Computed values

* gas-phase reaction B(NCO)3 → B(NCO)2 + NCO: PBE0-D3(BJ) B-N distance to the leaving ligand in the reactant 1.424 Å, total Wiberg-Mayer bond order to the leaving ligand 1.06, relaxed force constant of the bond that breaks 510 N/m, Bader charge on the leaving ligand in the reactant -0.78 e, electronic dissociation energy to unrelaxed fragments 573 kJ/mol